Calculated properties

r2SCAN+rVV10 gives a tetragonal P4mm PbZr<sub>0.5</sub>Ti<sub>0.5</sub>O<sub>3</sub>(001) ferroelectric capacitor with Ni(001) electrodes under short-circuit boundary conditions (17 cation planes thick, ending in (Zr,Ti)O2, ordered alloy, fcc Ni strained to fit the film, abrupt single-domain model, at the interface that the polarization points toward) (remark: not checked against measurements) a surface density of contacts between the film's Ti and the electrode's Ni of 12.6 per nm², a d<sub>min</sub>(Ti_film–Ni_electrode) of 2.59 Å and a mean contact distance d(Ti_film–Ni_electrode) of 2.60 Å.